DFT results

With r2SCAN+D3(BJ), we obtain for Li6ZnGa2 (#12) (remark: doubtful: it includes the strain energy of another functional's geometry) a formation energy per atom of -0.20 eV atom⁻¹.